At the r²SCAN+rVV10 level, the niobium vanadium carbide NbV<sub>5</sub>C<sub>3</sub> [C2/m] shows a net moment of 0.0 μB per atom.
According to DD-r²SCANH with spin-orbit coupling, Ga2 S2 Te1 [I4<sub>1</sub>md] has an excess of the least direct gap over the band gap by DD-r2SCANH of 0.09 eV.
According to r2SCAN meta-GGA, the tantalum nickel phosphide TaNi<sub>7</sub>P<sub>2</sub> [I4/mmm] has an energy of formation of -0.4 eV per atom.
Measurements on LaSe (Fm-3m) find a cohesive energy of 1062 kJ/mol (extrapolated to 0 K from high temperature, Knudsen effusion mass spectrometry). According to r2SCAN meta-GGA, rock-salt LaSe [Fm-3m] has a density of 6.36 g/cm³, an energy above competing phases of -114 meV/atom, a cohesive energy of 5.49 eV/atom and a states at Fermi level of 0.64 per eV per atom.